formula	symmetry	case	theory	remark	specific surface energy [J/m2]
TaWSi4 (tantalum tungsten silicide)	C2/m, monoclinic	(100) facet, 8.0 Å thin film	r2SCAN	doubtful: it includes the strain energy of another functional's geometry	2.2
Pb2SSe	R-3m	(11-20) surface, 6.4 Å film	PBE	doubtful: it includes the strain energy of another functional's geometry	0.5
(010) Al3NPSb surface	Cm, monoclinic	5.4 Å thin film	r2SCAN	-	0.7
(001) α-lead(II) fluoride surface	Pnma, orthorhombic	15.7 Å thin film	RPBE	doubtful: it includes the strain energy of another functional's geometry	0.1